ferroelectric LiTaO3 in R3c by RPBE (remark: doubtful: it includes the strain energy of another functional's geometry) → formation energy -2.6 eV/atom [experimental value: formation enthalpy = -1419.2 kJ/mol (hexagonal, 298 K)]